DFT results

Calculations on tetragonal Co2NiAl (P4/mmm) (at 6 GPa) with PBEsol yield a density of states within about 0.2 eV of the Fermi level of 1.215 states/eV per atom, a mean Fermi velocity of 1.888 10⁵ m/s, a spin polarisation near the Fermi level of -68.33 % and a largest spin moment on one atom of 1.277 μB.
Calculations on rhombohedral Ga2PSb (R3m) ([0001] axis strained uniaxially by +1.2%) with r2SCAN+SOC yield a density of states within about 0.2 eV of the Fermi level of 0.017 states/eV per atom.
With WC, we obtain for orthorhombic AlRuGa (Cmcm) (remark: doubtful: the average over energy may be far from the value at the Fermi level itself, and can even change the other way) a density of states within about 0.2 eV of the Fermi level of 0.227 states/eV per atom.
Calculations on rhombohedral PdSnF6 (R-3) with vdW-DF-cx yield a density of states within about 0.2 eV of the Fermi level of 0.870 states/eV per atom.
With vdW-DF-cx, we obtain for trigonal Hf6CNO (P312) ([1-100] axis strained uniaxially by -4.5%) a density of states within about 0.2 eV of the Fermi level of 0.694 states/eV per atom.
With HSE06, we obtain for Ti3MoN4 (P-6m2) (on the lattice of W3MoN4) a density of states within about 0.2 eV of the Fermi level of 0.351 states/eV per atom.
With PBEsol, we obtain for CoNiAgIr (Pmm2) (-1% uniaxial strain along [010]) a density of states within about 0.2 eV of the Fermi level of 1.409 states/eV per atom, a mean Fermi velocity of 2.042 10⁵ m/s, a spin polarisation near the Fermi level of -35.16 %, a largest spin moment on one atom of 1.627 μB, an energy relative to the unstrained cell of 1.244 meV/atom and a uniaxial stress, positive in tension of -2.660 GPa.
Calculations on Ti3In (I4/mmm) (+2% uniaxial strain along [001]) with PBEsol yield a density of states within about 0.2 eV of the Fermi level of 0.959 states/eV per atom, a mean Fermi velocity of 2.430 10⁵ m/s, an energy relative to the unstrained cell of 2.855 meV/atom and a uniaxial stress, positive in tension of 2.515 GPa.
With PBEsol, we obtain for ScIrSi3 (I4mm) (on the lattice of YIrSi3) a density of states within about 0.2 eV of the Fermi level of 0.315 states/eV per atom.
With AM05, we obtain for orthorhombic TiTaNi (Fmmm) a density of states within about 0.2 eV of the Fermi level of 1.065 states/eV per atom.
With PBEsol, we obtain for Hf3NbCN2 (I4mm) a density of states within about 0.2 eV of the Fermi level of 0.367 states/eV per atom, a shear modulus (Hill average) of 124.2 GPa, a Young's modulus (Hill average) of 317.4 GPa, an elastic constant C11 of 427.8 GPa, an elastic constant C12 of 172.4 GPa and an elastic constant C13 of 128.4 GPa.
With PBEsol, we obtain for Au2PtIn (I4/mmm) a density of states within about 0.2 eV of the Fermi level of 0.364 states/eV per atom, a mean Fermi velocity of 9.157 10⁵ m/s, a shear modulus (Hill average) of 26.06 GPa, a Young's modulus (Hill average) of 74.28 GPa, an elastic constant C11 of 201.1 GPa and an elastic constant C12 of 178.5 GPa.